First-principles data

Q: What does HSE06 give for the (Al_{Si} + Au_{Si}) complex in diamond cubic silicon in Fd3̄m (charge +1, spin 1/2, about Cs symmetry, nucleus: Au with 3 Si at 2.42 to 2.45 Å and 1 Al at 2.56 Å, part of the defect, 2.42 Å from the atom with the most spin) (remark: transition-metal guests' couplings missed their lab check)?
A: The smallest-magnitude principal value of the ¹⁹⁷Au hyperfine tensor is -10.4 MHz, the intermediate-magnitude principal value of the ¹⁹⁷Au hyperfine tensor is -55.6 MHz, the ¹⁹⁷Au principal hyperfine coupling constant of largest magnitude is -63.0 MHz and the core-polarization part of the isotropic ¹⁹⁷Au hyperfine coupling is -1.53 MHz.